Computed values

## a shorted capacitor of wurtzite Ga0.67Sc0.33N (0001) between V-ended VN(111) electrodes, 8 cation planes thick, ordered alloy with zigzag chains of the rarer cation, rock-salt VN strained to fit the film, single domain, planes counted from the interface that the polarization points away from
r2SCAN+rVV10 results
remark: not checked against measurements; an interface reacted
density of states at the Fermi level in cation plane 7: 0.099 per eV per cation
density of states at the Fermi level in cation plane 8: 0.22 per eV per cation

## o-Hf$_{0.5}$Zr$_{0.5}$O$_2$(100) on a-SiO$_2$, Zr atom (bonded to 7 O at 2.10 to 2.35 Å; 3.8 Å from the defect's centre; 1.3 Å into the orthorhombic Hf0.5Zr0.5O2 from the interface) at an O vacancy with added N (charge +5; 1.4 Å into the amorphous SiO2 from the interface) in a stack
PBEsol ΔSCF on HSE06 geometries results
remark: atoms' shifts narrowly missed their lab check; one small model of the interface; the alloy is an ordered stand-in; includes a wider rearrangement of the stack; atoms move off their sites; a final state kept from drawing electrons into an empty level
core-level Zr 3d binding-energy shift (relative to the same atom without the defect): 1.61 eV
initial-state part of the Zr 3d shift (relative to the same atom without the defect): 1.73 eV
final-state (screening) part of the Zr 3d shift (relative to the same atom without the defect): -0.12 eV

## monoclinic HfO2 in P21/c, Mg on Hf's site next to S on O's site, charge 0, on the O site with 3 Hf at 2.04 to 2.14 Å
r2SCAN results
remark: such values missed their lab check
initial-state O 1s binding-energy shift from the perfect crystal (one atom 1.7 Å from the defect's centre): 1.81 eV
initial-state O 1s binding-energy shift from the perfect crystal (one atom 2.2 Å from the defect's centre): -0.30 eV
initial-state O 1s binding-energy shift from the perfect crystal (one atom 2.3 Å from the defect's centre): -0.24 eV
initial-state O 1s binding-energy shift from the perfect crystal (one atom 2.8 Å from the defect's centre): -0.27 eV
initial-state O 1s binding-energy shift from the perfect crystal (one atom 3.2 Å from the defect's centre, the 3rd highest in value of 3 sorts there): -0.31 eV
initial-state O 1s binding-energy shift from the perfect crystal (one atom 3.2 Å from the defect's centre, the 2nd highest in value of 3 sorts there): -0.19 eV

## B on Ru's site in amorphous Ru50Zr50, mean over sites
r2SCAN results
remark: this method missed its lab check; a learned potential made the glass; only 1 site gave a value; sites were chosen for an easy hop of the host's atom
activation energy of the vacancy hop relative to Ru's own (barrier difference less binding): 0.52 eV